compound; system; method; remark; isotropic hyperfine constant a(²⁹Si) [MHz]; b(²⁹Si) (A∥ = a + 2b) [MHz]
Si (silicon); Os interstitial, charge +1, spin 1/2, about D2d symmetry, nucleus: Si with 4 Si at 2.35 to 2.36 Å, 4.5 Å from the atom with the most spin, mean of 8 alike; PBEsol on HSE06 geometries; "sensitive to the k-mesh; the isotropic part lacks core polarization"; -5.58; -0.45